crystal	space group	case	method	remark	result
Y2TiPt4Ge3	P-4m2	-	r2SCAN	-	magnetisation 0.049 T; spin polarisation at Fermi level -24 %
BaNiSn2	Cmmm	-	r2SCAN	-	field gradient Vzz (Ba) -2.60 ×10²¹ V/m²; field gradient's asymmetry (Ba) 0.02; quadrupole coupling size (Ba) 14.8 MHz; highest NQR line (Ba) 7.42 MHz; field gradient Vzz (Ni) -1.91 ×10²¹ V/m²; field gradient's asymmetry (Ni) 0.76
CaCrO4·H2O	Pbca	-	r2SCAN	-	quadrupole coupling size (Cr) 6.78 MHz; highest NQR line (Cr) 3.57 MHz
Sr2Zn12Al5	R-3m	-	r2SCAN	-	mean interband ε2 from 800 to 2500 nm 63
mullite-type Bi2Fe2Al2O9	-	-	r2SCAN+U	-	bulk over shear modulus 1.67; longitudinal sound speed 5.42 km/s; transverse sound speed 3.12 km/s; mean sound speed 3.47 km/s; Debye temperature 439 K; minimum lattice thermal conductivity 1.2 W/(m K)
RbMgRhF6	Imma	-	r2SCAN	-	bulk modulus 50 GPa
ScFeAl	Amm2	-	r2SCAN	-	magnetisation 0.41 T; spin polarisation at Fermi level -16 %
LaCuNb2O7Br	P4/mmm	-	r2SCAN+U	-	quadrupole coupling size (Cu) 61.4 MHz; highest NQR line (Cu) 30.7 MHz; field gradient Vzz (Nb) -4.39 ×10²¹ V/m²; field gradient's asymmetry (Nb) 0.01; quadrupole coupling size (Nb) 33.9 MHz; highest NQR line (Nb) 5.66 MHz
YbGa2Se4	Cccm	-	r2SCAN+rVV10	-	formation energy -1.13 eV per atom
MnCr2VO8	Cmmm	-	r2SCAN+U	-	states at the Fermi level 0.18 per eV per atom
Sc2PtAu	Fm-3m	-	r2SCAN	-	permittivity at 633 nm (ε1) -4.5; permittivity at 633 nm (ε2) 5.0
C7H9CuNO7P2	P-1	-	r2SCAN+rVV10	-	mean Bader basin volume (N) 13.4 Å³; mean Bader basin volume (H) 4.0 Å³; mean Bader basin volume (Cu) 9.4 Å³; mean Bader basin volume (C) 9.6 Å³; mean Bader basin volume (P) 3.5 Å³; mean Bader basin volume (O) 15.7 Å³
Cs3AsSe4	Pnma	-	r2SCAN+rVV10	-	field gradient Vzz (As) 1.41 ×10²¹ V/m²; field gradient's asymmetry (As) 0.61; quadrupole coupling size (As) 10.6 MHz; highest NQR line (As) 5.63 MHz
Y12Co6Pd	Im-3	-	r2SCAN	-	electrons per atom (filled shells, Y 4d) 2.1; band centre from the Fermi level (filled shells, Y 4d) -1.55 eV; electrons per atom (filled shells, Co 3d) 8.0; band centre from the Fermi level (filled shells, Co 3d) -1.79 eV; electrons per atom (filled shells, Pd 4d) 9.4; band centre from the Fermi level (filled shells, Pd 4d) -2.70 eV
Tm2Co12P7	P-6	-	r2SCAN	-	mean Bader charge (Tm) 1.66 e; mean Bader charge (Co) 0.12 e; mean Bader charge (P) -0.67 e
IrAsS4	C2/m	-	r2SCAN+rVV10	-	formation energy -0.35 eV per atom
Ca4GaSi3	Pmm2	-	r2SCAN	-	plasma frequency 2.46 eV; rms Fermi velocity 5.16 ×10⁵ m/s; resistivity times mean free path 44.4 ×10⁻¹⁶ Ω m²; lowest plasma frequency 0.60 eV; highest plasma frequency 3.34 eV; resistivity times mean free path along best axis 23.4 ×10⁻¹⁶ Ω m²
Rb2Cl13	P-1	-	r2SCAN+rVV10	-	nearest neighbours (Cl–Cl) 2.07 Å; nearest neighbours (Rb–Cl) 3.27 Å
HfNbN	P3m1	-	r2SCAN	-	colour CIELAB (L*) 77; colour CIELAB (a*) 1; colour CIELAB (b*) 3; colour CIELAB (C*) 4
Ni12IrPt3	P4/mmm	-	r2SCAN	-	formation energy -0.06 eV per atom
Li3Ni2Co2O8	P-1	-	r2SCAN+U	-	magnetisation 0.088 T
Rb2LiGaCl6	P-3m1	-	r2SCAN+rVV10	-	distance to the next valence band 0.10 eV
Ba3NdIrO6	R-3c	-	r2SCAN shifted to the HSE06 gap	4f levels left out	onset of direct absorption at 1 per μm 3.10 eV; calculated onset above band gap 0.05 eV; onset of direct absorption at 10 per μm 3.34 eV; direct absorption at 589 nm 0.00 per μm; efficiency of an ideal solar cell 0.5 μm thick by direct absorption 3.4 %
C14H8Cl5O3PS	P-1	-	r2SCAN+rVV10	-	electrons per atom (filled shells, O 2p) 4.5; band centre from the valence band top (filled shells, O 2p) -5.29 eV; electrons per atom (filled shells, S 3p) 4.5; band centre from the valence band top (filled shells, S 3p) -1.45 eV; electrons per atom (filled shells, Cl 3p) 5.0; band centre from the valence band top (filled shells, Cl 3p) -2.97 eV
ScPt2Ge	P63/mmc	-	r2SCAN	-	volume 17.0 Å³ per atom
TiV(PO4)2	P1	-	r2SCAN+U	-	gap slope with pressure -1.3 meV/GPa; calculated gap slope with log volume 0.18 eV; calculated least direct gap slope with log volume 0.21 eV; log moment slope with log volume 0.20; hydrostatic bulk modulus 140 GPa
Sc2Mg	C2/m	-	r2SCAN	-	states at the Fermi level per eV per atom of its element (Sc 3d) 0.88
BaAgSe2	P4/nmm	-	r2SCAN+rVV10	-	interband ε2 (0.5 eV) 0.16; interband ε2 (0.75 eV) 0.10; interband ε2 (1 eV) 0.22; interband ε2 (1.25 eV) 0.33; interband ε2 (1.5 eV) 0.39; interband ε2 (2 eV) 0.98
La2RuOsP2O2	P-4m2	189Os Mössbauer spectrum	r2SCAN	-	isomer shift against a source of ¹⁸⁹Ir (Os) 0.33 mm/s
Ba3CaAu4	P4/mmm	-	r2SCAN	-	volume 29.5 Å³ per atom
La4Pd12Sn	Im-3m	-	r2SCAN	-	states at the Fermi level per eV per atom of its element (La 5d) 0.29; states at the Fermi level per eV per atom of its element (La 4f) 0.040; states at the Fermi level per eV per atom of its element (Pd 4d) 0.13; states at the Fermi level per eV per atom of its element (Sn 5s) 0.017; states at the Fermi level per eV per atom of its element (Sn 5p) 0.70
half-Heusler ScNiSb	-	-	r2SCAN	-	nearest neighbours (Ni–Sb) 2.63 Å; nearest neighbours (Sc–Ni) 2.63 Å